band alignment in G0W0 (on r2SCAN's bands) predicts that the (111) surface plane of rubidium silicofluoride (Rb2SiF6) [Fm-3m, no. 225] has a G₀W₀ ionisation potential (IP) of 11.29 eV and an E_vac − E_CBM (G0W0, most stable face) of -1.42 eV.
r2SCAN gives Ti2Pt [I4/mmm] a density of 10.15 g cm⁻³, a formation energy ΔEcp relative to the most competing phases of 52 meV/atom, an E_coh of 5.76 eV/atom and a density of states at the Fermi level of 0.52 per eV per atom.
r2SCAN predicts that the (001) La2Cu9In3 surface [Pnnm, no. 58] has an E_vac − EF of 3.86 eV.
r2SCAN gives Ti2AlSb3 [P-4m2, no. 115] a density of 6.64 g cm⁻³, a formation energy ΔEcp relative to the most competing phases of 57 meV/atom, an E_coh of 3.84 eV/atom and a density of states at the Fermi level of 0.43 per eV per atom.
r2SCAN predicts that La2Pd5Ga3 [Ibam, no. 72] has a net magnetic moment μ of 0.00 μB/atom.
r2SCAN+rVV10 predicts that Rh3TlPbS2 [R-3m, no. 166] has a V/N of 18.6 Å^3/atom.
HSE06 gives MgS2 [Pa-3] a calculated min. direct gap of 3.78 eV.
r2SCANh predicts that orthorhombic diruthenium trisilicide has a calculated min. direct gap of 1.10 eV, a density of 7.01 g cm⁻³ and a formation energy ΔEcp relative to the most competing phases of -21 meV/atom. Experimentally, Ru2Si3 (Pbcn) has a band gap of 1.08 eV (orthorhombic, resistivity vs temperature) and a density of 6.96 g/cm³ (orthorhombic Ru2Ge3 type, X-ray density).
r2SCAN predicts that the (0001) surface plane of beryllium (Be) [P6_3/mmc, no. 194] has a r2SCAN E_ads(H2O, molecular) of -0.17 eV.
r2SCAN gives Ca7MgNb8F48 [P-1, no. 2] a bulk modulus B of 6 GPa.
r2SCAN gives La6Co2Ag [Immm, no. 71] a net magnetic moment μ of 0.00 μB/atom.
HSE06 predicts that Ge2Te3 [P-31m, no. 162] has a calculated min. direct gap of 1.05 eV.
r2SCAN gives ordered HgTe0.25Se0.75 [Pmn2_1, no. 31] a rigidity modulus of 13 GPa and an E-modulus of 35 GPa.
r2SCAN predicts that a neutral Bi vacancy (V_Bi) in Bi4O7 [P-1, no. 2] has a net magnetic moment of the vacancy supercell relative to the pristine supercell of 1 μB.
r2SCAN gives the (21-30) surface of Pd7B3 [P63mc] a surface energy per unit area of 1.64 J m⁻².
r2SCAN predicts that the (118) HfIr2 surface [I4_1/amd, no. 141] has an E_vac − EF of 4.59 eV.
HSEsol gives AcIn3Al8Sb12 [P1, no. 1] a net magnetic moment μ of 0.00 μB/atom.
r2SCAN+rVV10 gives the (001) Cu15Mg8Ge8NbTe32 surface [I-4, no. 82] a surface energy per unit area of 0.62 J m⁻².
RPBE predicts that the (130) surface of Ta3ZnN [Cmcm] has a RPBE ΔE_ads(*H) of -0.93 eV, a RPBE adsorption energy of OH of -1.196 eV and a RPBE ΔΔE_ads (H − OH) of 0.26 eV.
DD-RSH-CAM with spin-orbit coupling predicts that Ba2SiSe2S2 [P21/m] has a calculated smallest vertical gap relative to the band gap Eg, both from DD-RSH-CAM of 0.13 eV.
G0W0@r2SCAN gives Dy3NTe3 [P21/c] (remark: 4f levels left out) a calculated G0W0 band gap of 2.18 eV.
r2SCAN+rVV10 predicts that ZnGa2GeN4 [Pmn21] has a formation enthalpy of -0.54 eV/atom.
r2SCAN predicts that Hf5N4 [I4/m, no. 87] has a bulk modulus B of 242 GPa.
G0W0@r2SCAN (with r2SCAN's spin-orbit coupling added) gives ScWN2 [P-1, no. 2] a calculated Eg^dir (G0W0+SOC) of 0.78 eV and a calculated minimum direct gap minus fundamental gap from G0W0 with spin-orbit coupling of 0.14 eV.